PBE0@PBE gives neutral Va_Te (site 4 of 4) in a sheet of Bi2 S1 Sb2 Se1 Te4 (simulation box of 20 atoms) a theoretical widest gap near the Fermi level of 0.980 eV and a theoretical gap between filled and empty levels of 0.980 eV.

LDA predicts that a (11-20)-oriented slab of Al1 O3 Y1 (thickness ≈ 11 Å, indices referred to the ordered cell, Se substituted for the outermost O) has an electron affinity of 4.51 eV.

PBEsol gives the (11-20) surface of MgCdZn2S4 [P3m1] (3.9 Å film) an ionization energy of 6.32 eV.

MACE-MPA-0 (machine-learned potential) gives Cu1 Ni2 Sn1 [Cmcm] a lowest optical phonon at the zone centre (negative if imaginary) of 85.07 cm⁻¹.